DFT-r2SCAN run on tetragonal Co9P (cobalt phosphide) in P4/m finished: largest atomic magnetic moment = 1.97 μ_B, spontaneous magnetization = 1.74 T, absolute value of the spin polarization at EF = 60 %, energy of the lowest non-ferromagnetic order relative to the ferromagnetic state = 154 meV per magnetic atom
DFT-r2SCAN run on monoclinic PbFe3Te3 (lead iron telluride) in P21/m finished: largest atomic magnetic moment = 3.00 μ_B, spontaneous magnetization = 0.00 T, absolute value of the spin polarization at EF = 0.0 %, energy of the lowest non-ferromagnetic order relative to the ferromagnetic state = -14.1 meV per magnetic atom
DFT-r2SCAN run on SrLaFeO4 in I4mm finished: largest atomic magnetic moment = 3.71 μ_B, spontaneous magnetization = 0.00 T, energy of the lowest non-ferromagnetic order relative to the ferromagnetic state = -249 meV per magnetic atom; vs experiment: SrLaFeO4 (K2NiF4 type, I4/mmm): ordered moment = 4.96 μB (single crystal, for Fe)
r2SCAN+rVV10 run on triclinic Li4Cr2RuO7 (lithium chromium ruthenium oxide) in P1 finished: largest atomic magnetic moment = 2.32 μ_B, spontaneous magnetization = 0.39 T
r2SCAN+rVV10 run on LiBiCu2O4 in P4/mmm finished: largest atomic magnetic moment = 0.48 μ_B, spontaneous magnetization = 0.00 T, energy of the lowest non-ferromagnetic order relative to the ferromagnetic state = -39.3 meV per magnetic atom
r2SCAN+U run on triclinic Fe3GeO6 in P1 finished: largest atomic magnetic moment = 3.90 μ_B, spontaneous magnetization = 0.46 T, energy of the lowest non-ferromagnetic order relative to the ferromagnetic state = -116 meV per magnetic atom
DFT-PBE run on trigonal SrMn2Sb2 (strontium manganese antimonide) in P-3m1 finished: largest atomic magnetic moment = 3.85 μ_B, spontaneous magnetization = 0.00 T, absolute value of the spin polarization at EF = 0.0 %, energy of the lowest non-ferromagnetic order relative to the ferromagnetic state = -318 meV per magnetic atom
DFT-r2SCAN run on monoclinic Ca3CoMn6O16 (calcium cobalt manganese oxide) in Cm finished: largest atomic magnetic moment = 2.55 μ_B, spontaneous magnetization = 0.00 T, energy of the lowest non-ferromagnetic order relative to the ferromagnetic state = -19.1 meV per magnetic atom
r2SCAN+U+rVV10 run on tetragonal NH4VCl4 in I41/a (remark: the magnetic order is undecided) finished: largest atomic magnetic moment = 1.67 μ_B, spontaneous magnetization = 0.13 T, energy of the lowest non-ferromagnetic order relative to the ferromagnetic state = 0.0 meV per magnetic atom
DFT-r2SCAN run on monoclinic Fe2SbO6 in Cm finished: largest atomic magnetic moment = 3.81 μ_B, spontaneous magnetization = 0.00 T, energy of the lowest non-ferromagnetic order relative to the ferromagnetic state = -75 meV per magnetic atom
r2SCAN+U run on triclinic V7O15 (vanadium oxide) in P1 (remark: the magnetic order is undecided) finished: largest atomic magnetic moment = 1.41 μ_B, spontaneous magnetization = 0.00 T, energy of the lowest non-ferromagnetic order relative to the ferromagnetic state = -4 meV per magnetic atom
r2SCAN+rVV10 run on TlNiCl3 in P63/mmc finished: largest atomic magnetic moment = 1.57 μ_B, spontaneous magnetization = 0.00 T, energy of the lowest non-ferromagnetic order relative to the ferromagnetic state = -14 meV per magnetic atom